Q: What does LAK + Landauer transport give for Si solute at the fcc Al Σ3 (111)[1-10] STGB (coherent twin) (substituting for Al, 7.24 solute atoms per nm²) (remark: the same calculation in r2SCAN missed its lab check on pure metals' clean boundaries; the solute hardly binds there; the solute's site lies off the boundary plane; may not be converged)?
A: The ΔRA relative to the clean boundary is 0.13 fΩ m², the area-normalized resistance is 0.265 fΩ m², the average reflection probability R is 26.6 % and the Landauer conductance divided by cross-sectional area is 1.006 ×10¹⁵ S/m².